DFT results

| Compound | Space group | Case | Theory | Remark | Result |
|---|---|---|---|---|---|
| amorphous InGaZnO4 (cooled at 270 K/ps) | - | Ga atom (bonded to 4 O; 2.98 Å from the defect) at interstitial H (charge +1; as a hydroxyl; nearest metals Zn at 2.4 Å, Zn at 2.6 Å, In at 2.7 Å, Ga at 3.0 Å and In at 3.0 Å) | LAK on r2SCAN geometries | such values missed their lab check; a learned potential made the glass; includes a lasting rearrangement of the glass | nuclear quadrupole coupling constant C_Q of ⁷¹Ga -22.3 MHz |
| the first transition state in the aqueous oxidation of the Si-H bond of Si(SiH3)2(OH)-H (a cluster model of silicon) by peracetic acid | - | 3 further explicit waters, etchant at 1 mol/L, multistep oxidation; at this point: Si-O forms | B3LYP-D4/C-PCM | - | silicon–hydrogen separation along the bond to the leaving group 1.517 Å; magnitude of the imaginary frequency ν‡ 76 cm⁻¹; r(Si–O, forming) 2.321 Å; angle θ between the incipient bond and the bond to the leaving group (LG) 169 ° |
| gas-phase reaction Ti(vinyl)(OMe)3 → TiH(OMe)3 + C2H2 | - | - | PBE0-D3(BJ) | not checked against measurements | enthalpy of activation, ΔH‡, at T = 298 K for one step 212.6 kJ/mol; one-step activation entropy at 298 K and 1 bar -9 J/(mol K) |
| LaIr2Ge2 | P4/nmm | r2SCAN structure | LAK + Boltzmann transport with a constant relaxation time | the same calculation in r2SCAN missed its lab check on Hall coefficients for a constant mean free path; a component's sign depends on the scattering that is assumed; so anisotropic that a polycrystal's value can lie far from the mean | low-field Hall coefficient R_0 for H ∥ a at T = 295 K 5.99 ×10⁻¹⁰ m³/C; ordinary Hall coefficient R_0 in the low-field limit (T = 295 K, H ∥ c, negative for electrons) -0.169 ×10⁻¹⁰ m³/C; directional mean of the ordinary Hall coefficient for ω_cτ ≪ 1 at 295 K (R_H < 0 for electrons) 3.94 ×10⁻¹⁰ m³/C |
| diamond cubic Si | Fd-3m | Ta on Si's site, net spin 0 μB at charge +1 and 1 μB at charge 0 | DD-r2SCAN | - | total mass-weighted distortion ΔQ (+1/0) 11.57 amu^½ Å; largest atom displacement on changing charge state, +1/0 0.78 Å |
| Mo(C₆H₆)₂ adsorbate on a hydroxylated TiO₂(001) anatase surface with a terminal OH coverage of 4.7 per nm² | - | molecularly adsorbed at 0.78 per nm² | r2SCAN+rVV10 | the gap nearly closes, so it's sensitive to the cell and method; the real surface's reconstruction is left out | net charge of the adsorbed species by Bader partitioning 0.58 e; E_vac(after adsorption) − E_vac(before adsorption) -1.90 eV; unsigned net spin moment of the adsorbate by Hirshfeld population analysis 0.56 Bohr magnetons |
| Al(CH3CH(CH2)CH3)(EtCp) adsorbed on Al/Ni-terminated NiAl(110) | - | - | optB88-vdW//rev-vdW-DF2 | the same calculation in rev-vdW-DF2 missed its lab check | formation energy w.r.t. Al(s) + CH₄(g) + H₂(g) 7.70 eV |
| O-precovered Ru(0001) (0.25 ML, hcp sites, 2×2) | - | surface Ru atom (bonded to H and 9 Ru; 1.2 Å below the adsorbate-free surface's top heavy atom) beside intact adsorbed SiHMe3, adsorption density 0.99 nm⁻² | r2SCAN+rVV10 | at best metastable, as a reacted form is lower | r(Ru-H) 1.74 Å; length of the shortest ruthenium–ruthenium bond 2.57 Å; length of the longest ruthenium–ruthenium bond 2.71 Å |